## PtMoSe3Te (P3m1)
LDA results
calculated band gap: 0.0 eV

## Ag2PbGeSe4 (Ama2)
HSE06@PBE results
calculated band gap: 1.7 eV

## Cs2ClBr (P4/mmm), (001) biaxial strain, ε = +1.5%
HSE06 results
calculated band gap: 5.9 eV

## FeAlO3 (R32)
PBEsol results
calculated band gap: 0.7 eV